| Formula | Space group | Functional | Remark | Enthalpy of formation [eV per atom] | experiment |
|---|---|---|---|---|---|
| YIn5O9 | Cm | PBEsol | - | -1.90 | - |
| Zr-Mo-Au compound Zr2MoAu | P4/mmm, no. 123 | r2SCAN+SOC | - | -0.39 | - |
| Bi2SnSe5 (bismuth tin selenide) | P1, no. 1 | TM | doubtful: it includes the strain energy of another functional's geometry | -0.24 | - |
| ScTaP2 | P4/mmm | HSE06 | - | -1.11 | - |
| W-Nb-Ru-Cu compound W2NbRu2Cu | P4mm, no. 99 | HSE06 | - | 0.14 | - |
| HgGa4P4Se | R3m, no. 160 | GAM | - | -0.26 | - |
| In4NAs2P | R3m | LDA | - | -0.05 | - |
| InTe (indium telluride) | R-3m, no. 166 | PET-OMat-S+D3(BJ) (machine-learned potential) | - | -0.29 | InTe (I4/mcm): formation enthalpy -17.2 kcal/mol (298 K) |
| Mg-Ag-Cu compound MgAgCu2 | I-4m2, no. 119 | HSE06 | doubtful: it includes the strain energy of another functional's geometry | -0.06 | - |
| Au2Ag3 | R-3m | PET-MAD-S 1.6 (machine-learned potential) | - | -0.04 | - |
| Al2SiTe | I-42d, no. 122 | revTPSS | doubtful: it includes the strain energy of another functional's geometry | -0.09 | - |
| half-Heusler HfIrBi | F-43m, no. 216 | PBEsol | - | -0.61 | - |
| TlHgInCl6 (thallium mercury indium chloride) | P312, no. 149 | HSE06 | - | -1.05 | - |
| In2TaNbO8 | P2 | N12 | doubtful: it includes the strain energy of another functional's geometry | -2.29 | - |
| Ti3WCu2 | P4/mmm | r2SCAN+SOC | - | -0.03 | - |
| Mg-Cu-Al compound Mg2Cu2Al | Immm, no. 71 | PBEsol | - | -0.15 | - |
| ordered In0.5Ga0.25Al0.25N | P3m1, no. 156 | PBEsol | - | -0.46 | - |
| EuBi2O4I | P4/mmm | HSE06 | - | -1.75 | - |
| ordered In0.5Al0.5S | P-1, no. 2 | WC | doubtful: it includes the strain energy of another functional's geometry | -0.81 | - |
| ordered Bi2Te1.5S1.5 | Pmn2_1, no. 31 | r2SCAN+D4 | doubtful: it includes the strain energy of another functional's geometry | -0.31 | - |
| ScHfN (scandium hafnium nitride) | P-6m2, no. 187 | TPSS | doubtful: it includes the strain energy of another functional's geometry | -1.29 | - |
| ordered ScHf0.5Zr0.5NO2 | C2, no. 5 | r²SCAN | - | -2.95 | - |
| SrSbNO2 | Ima2, no. 46 | MACE-MPA-0+D3(BJ) (machine-learned potential) | - | -1.57 | - |
| Y2RhNi | P4/mmm | PBEsol | - | -0.58 | - |